GGA-PBE predicts that Zr2SrPbO6 (P4/mmm, tetragonal) (6 GPa) has a calculated direct band gap of 3.187 eV.